DFT results

r2SCAN+rVV10 predicts that 4H-SiC(0001), with one H on each top Si atom, after adsorbing 12.2 H per nm² (in-plane supercell area: 0.98 nm2) (remark: a rebuilt layer, which a real surface needn't reach; from a provisional projection; on the hexagonally stacked one of this polytype's two terraces) has a mean H-C ICOHP (added H bonded to 1 C) of -8.71 eV and a mean H-C bond order ICOBI (added H bonded to 1 C) of 0.90.